rMS-RPBEl predicts that MnNi (P4/mmm) (on the lattice of MnCu) has a calculated band gap of 0.00 eV. In experiments on unstrained MnNi (L1_0, P4/mmm), the band gap is 0 eV (a metal, no gap).